Calculated properties

Nb$_3$Zr$_2$N$_5$ (R$\bar{3}$m) by PBE -> E$_f$ -1.30 eV atom⁻¹